Calculated properties

compound  symmetry  method  net spin moment [μ_B/atom]
Mn₃Pd₃Ge₂As  P-62m, No. 189  r2SCAN  1.18
SiAsCl  Pnnm, No. 58  r2SCAN+D4  0.00
LiGaSiTe4  I-4  r2SCAN  0.00
NaBaCoH₆  P6₃mc, No. 186  r2SCAN  0.00
Ba₂WO₃F₄  Cc, No. 9  r2SCAN  0.00
Si2As2O7  P321  r2SCAN+rVV10  0.00
La4Th  I4/m  r2SCAN  0.00
TlF  Pbcm, No. 57  r2SCAN+rVV10  0.00